Computed values

Sr2MgTe3 (strontium magnesium telluride) (P-3m1), P3m1 atomic arrangement with 17% mixed pairs
functional: SevenNet-0 (machine-learned potential)
E_rel (reference: P-3m1 ordering, 33% unlike pairs): 4.755 meV/atom